Simulation summary

At the PET-OMAD-S (machine-learned potential) level, BaSrPd4P4 (C2/m) shows an energy of formation of -0.85 eV per atom.